V-substituted TiO2 (rutile phase, 4 V replacing Ti, 1 Ti vacancy, 16 f.u. cell), lowest-energy configuration found, relaxed to zero stress, space group C2, parent rutile axes with a ≤ b | PBEsol on r2SCAN+rVV10 geometries (remark: not checked against measurements) | mean Born effective charge of V along a: 5.97 e | mean Born effective charge of V along b: 5.97 e | mean Born effective charge of V along c: 5.78 e | mean Born effective charge of Ti along a: 6.38 e | mean Born effective charge of Ti along b: 6.38 e | mean Born effective charge of Ti along c: 7.39 e